First-principles data

According to r2SCAN meta-GGA, Ti-for-Si substitution at the CSL interface of tetragonal WSi$_2$(110) and TiN(111) (N-terminated) (solute replacing Si, d = 1.4 Å from the interface plane, solute density 1/0.71 nm⁻², coincidence cell 4:9, twist 0.2°, ε(TiN) = 1.2%, 0.4%) (remark: not checked against measurements; an idealized interface, with no sites tried inside the TiN) has a ΔE$_{seg}$ from a substitutional site in bulk WSi$_2$ (negative = attractive) of -2.39 eV.
According to r2SCAN meta-GGA, Mo substituting for W at the (211) twin boundary in C11b WSi$_2$ (on the most open W site of the GB, 1 solute/0.85 nm²) (remark: not checked against measurements) has a ΔE$_{seg}$ from a substitutional site in bulk WSi$_2$ (negative = attractive) of 0.00 eV.